1. Ac2Cu (space group I4/mmm): DFT (PBEsol) logarithmic average phonon frequency ω_log 6.0 meV, London penetration depth λ_L in the clean limit 72 nm, intrinsic coherence length ξ_0 52 nm, spread of SC gap Δ(k) over the FS 22 %, λ⟨ω²⟩ 51 meV²